Computed values

compound, space group, system, method, result
Ga2RuTi3Ge3, "Pnma, no. 62", -, r²SCAN, D_calc 7.13 g/cc; ΔE vs. competing phases 163 meV/atom; cohesive energy Ec 4.61 eV per atom; density of states at the Fermi level 0.46 per eV per atom
Zn4YGe2, "P4_2/mnm, no. 136", -, r²SCAN, D_calc 6.77 g/cc; ΔE vs. competing phases 93 meV/atom; cohesive energy Ec 2.80 eV per atom; density of states at the Fermi level 0.19 per eV per atom
AuSbO4, "P2_1/m, no. 11", -, r²SCAN, D_calc 8.35 g/cc; cohesive energy Ec 3.76 eV per atom
Zn4O2NF, "I-4, no. 82", -, r²SCAN, D_calc 5.46 g/cc; ΔE vs. competing phases 32 meV/atom; cohesive energy Ec 3.45 eV per atom
Cr2Si5O12, "C2/m, no. 12", -, r2SCAN+U, D_calc 2.64 g/cc; ΔE vs. competing phases 99 meV/atom
V2ZnSn2, Pm, -, r²SCAN, D_calc 6.64 g/cc; ΔE vs. competing phases 90 meV/atom; cohesive energy Ec 3.49 eV per atom; density of states at the Fermi level 0.28 per eV per atom
ZnV4Si3, "P-6c2, no. 188", -, r²SCAN, D_calc 5.46 g/cc; ΔE vs. competing phases 191 meV/atom; cohesive energy Ec 4.60 eV per atom; density of states at the Fermi level 0.65 per eV per atom
TiBa4As4, "P-43n, no. 218", -, r²SCAN, D_calc 4.81 g/cc; ΔE vs. competing phases -66 meV/atom; cohesive energy Ec 4.06 eV per atom
RhCr2PtFeTe4, "P3m1, no. 156", -, r²SCAN, D_calc 7.27 g/cc; cohesive energy Ec 3.74 eV per atom; density of states at the Fermi level 0.146 per eV per atom
Rh2ZnSiS6, "R-3m, no. 166", -, r2SCAN+rVV10, D_calc 4.72 g/cc; ΔE vs. competing phases 189 meV/atom; cohesive energy Ec 4.22 eV per atom
Ga5ScAs, "P2_1/c, no. 14", -, r²SCAN, D_calc 5.65 g/cc; ΔE vs. competing phases 70 meV/atom; cohesive energy Ec 3.40 eV per atom; density of states at the Fermi level 0.17 per eV per atom
Sc2Zr2O7, Amm2, -, r²SCAN, D_calc 4.96 g/cc; ΔE vs. competing phases 95 meV/atom; cohesive energy Ec 7.27 eV per atom
CsKCoH3, P3m1, -, r²SCAN, D_calc 2.45 g/cc; ΔE vs. competing phases 105 meV/atom; density of states at the Fermi level 0.25 per eV per atom
Ru2SrTe5, "P2_1/c, no. 14", -, r²SCAN, D_calc 7.10 g/cc; ΔE vs. competing phases 66 meV/atom; cohesive energy Ec 3.96 eV per atom
SrB2O5H2, "P2_12_12_1, no. 19", no spin, r2SCAN+rVV10, D_calc 3.68 g/cc; cohesive energy Ec 5.72 eV per atom
ScY3O6, "Pm, no. 6", -, r²SCAN, D_calc 5.16 g/cc; ΔE vs. competing phases 37 meV/atom; cohesive energy Ec 7.18 eV per atom